ZrTi2Pd4Sb4 (space group I-42m) by DFT-PBEsol => E_f -0.65 eV/atom